Within LAK on r2SCAN geometries, an In atom (with a share of the trapped electrons; neighbours O at 2.04, 2.19, 2.32 and 2.40 Å; nearest metal In at 2.90 Å; 5.04 Å from the defect) at an O vacancy holding one H (charge -1; as H on metal; the missing O was bonded to 3 In; nearest metals In at 2.0 Å, In at 2.2 Å, In at 2.3 Å, Ga at 3.2 Å and Zn at 3.6 Å) in InGaZnO₄ (amorphous, low density, 4.75 g/cm³) (remark: such values missed their lab check, which had only other elements; a learned potential made the glass; it may ionize in a larger cell; metals trap two of the electrons, and in HSE06 such forms are almost never as stable as charge +1) is found to have a ¹¹⁵In nuclear quadrupole coupling constant (C_Q) of -383 MHz and a η_Q of 0.67.